monoclinic ZrO2 (P21/c), Li on Zr's site, charge -1
functional: r2SCAN
remark: such values missed their lab check, which had only other elements
initial-state chemical shift of the zirconium 3d binding energy for one atom 3.2 Å from the centre of the defect, referenced to the perfect lattice: -0.34 eV
initial-state chemical shift of the zirconium 3d binding energy for one atom 3.3 Å from the centre of the defect, referenced to the perfect lattice: -0.10 eV
initial-state Zr 3d BE shift vs. the perfect crystal (avg. of 2 atoms, 3.5 Å from defect center): -0.27 eV
initial-state chemical shift of the zirconium 3d binding energy for one atom 3.6 Å from the centre of the defect, referenced to the perfect lattice: -0.45 eV
initial-state chemical shift of the zirconium 3d binding energy for one atom 3.7 Å from the centre of the defect, referenced to the perfect lattice: -0.13 eV